DFT results

LAK on r2SCAN geometries run on amorphous InGaZnO₄ quenched at 270 K/ps, Ga atom (bonded to 5 O at 1.84 to 2.15 Å) (the higher in coupling of 2 such), defect-free, quenched sample 3 (remark: such values missed their lab check; a learned potential made the glass; the sign means little, as η is near 1) finished: C_Q(⁷¹Ga) = -9.3 MHz
LAK on r2SCAN geometries run on am-Ga₂O₃, Ga atom (bonded to 4 O and 1 H; to 5 O without the defect; 1.78 Å from the defect) at an O vacancy holding one H (charge -1; as H on metal; the missing O was bonded to 3 Ga; nearest metals Ga at 1.8 Å, Ga at 1.9 Å, Ga at 2.4 Å, Ga at 3.3 Å and Ga at 3.6 Å) (remark: such values missed their lab check; a learned potential made the glass; metals trap two of the electrons, and in HSE06 such forms are almost never as stable as charge +1) finished: C_Q(⁷¹Ga) = 10.5 MHz
r2SCAN with semicore states run on a-In–Ga–Zn–O with cation ratio In:Ga:Zn = 2:2:1, Ga atom (bonded to 5 O at 1.89 to 2.00 Å), defect-free, quenched sample 6 (remark: such values missed their lab check; a learned potential made the glass) finished: C_Q(⁷¹Ga) = 22.1 MHz
r²SCAN run on a-In–Ga–Zn–O with cation ratio In:Ga:Zn = 1:3:2, Ga atom (bonded to 5 O at 1.86 to 2.07 Å), defect-free, quenched sample 5 (remark: such values missed their lab check; a learned potential made the glass) finished: C_Q(⁷¹Ga) = 12.4 MHz, EFG asymmetry parameter η = 0.67